First-principles data

- aminated monoclinic HfO2(001), with 3.8 bridging NH2 and 3.8 bridging OH per nm², after adding 3.8 HF per nm², one impact of a neutral 50 eV Ar atom, projectile launched perpendicular to the surface, aimed to miss fluorine at height 0.3 Å by 0.12 Å and hafnium at depth 0.8 Å by 1.94 Å, 0 K substrate, negative depths lie above the highest host atom: r²SCAN molecular dynamics (remark: the total energy wasn't well conserved; one trajectory, not a mean) potential energy change at 0.8 fs -0.03 eV, potential energy change at 5 fs 0.00 eV, potential energy change at 9.2 fs 0.62 eV, potential energy change at 13.4 fs 5.93 eV, potential energy change at 17.8 fs 17.94 eV, potential energy change at 18.8 fs 18.40 eV
- cubic yttrium(III) oxide, Ge_Y, 6-coordinate Y site, mean Y–O bond length 2.28 Å, spin-only moments 1 μB (charge 0) and 0 μB (charge -1): HSE06 hybrid DFT (remark: one charge is never the lowest (negative U); other motions may carry the capture; one vibration describes it poorly; the host also self-traps holes; such barriers missed their lab check, and real ones can be far lower) Marcus barrier height for hole trapping at the defect with charge -1 0.40 eV
- amorphous gallium-zinc oxide (2:1 Ga:Zn), Ga atom (bonded to 4 O at 1.82 to 1.88 Å), sample 4, generated by quenching, no defect introduced: HSE06 on r²SCAN geometries (remark: such values missed their lab check; a learned potential made the glass; the sign means little, as η is near 1) C_Q(⁷¹Ga) 14.1 MHz
- cubic Ir (iridium) (Fm-3m), randomly distributed F_Ir substitutional defects, 5.8 defects per 100 lattice sites, static lattice, directionally averaged: PBEsol + Kubo-Greenwood (remark: many defects may have changed form on relaxing) ρ0 27.3 micro-ohm cm, specific residual resistivity of the defects ρ0/c 4.7 μΩ cm per % of sites